DFT results

SnTeS4, atomically thin sheet | r2SCAN meta-GGA | unit-cell parameter a: 3.736 Å | cell length b: 6.504 Å | thickness d from the bottommost to the topmost atom: 3.034 Å
Cs4CrSe2S2 (C2) | DFT (PBEsol) | largest single-site spin moment (m_max): 1.912 Bohr magnetons | E_mix (ref. Cs4CrSe4 and Cs4CrS4, both I-42m): -0.336 meV/atom
AlMn2Mo, (110) surface slab, about 8 Å thick, with gallium in place of the outermost aluminum | r2SCAN meta-GGA (remark: doubtful) | magnetic moment per atom: 1.16 μB/atom
Pt8In2P (Cmmm), Pb substituting for In, 1 in 6 | DFT (PBEsol) | substitutional energy: 1.24 eV
Mg2STe (R3m), v(Mg)⁰ (next to 3 S and 1 Te), 64-atom supercell, elemental reference states | r2SCAN+D3(BJ) | E_form: 4.72 eV
Zn2Cu3Mg, (10-10) surface slab, approximately 11 Å thick | SG4 | average DOS within approximately ±0.2 eV of the Fermi level: 0.365 states/eV per atom
Rh2BaSb (R-3m), Pb(Sb), substituted fraction x = 1/8 | BEEF-vdW | average DOS within approximately ±0.4 eV of the Fermi level: 0.513 states/eV per atom
AlIr4 (I4/m), (100) slab, 9.0-Å-thick slab | HSE06 hybrid DFT | calculated band gap: 0.00 eV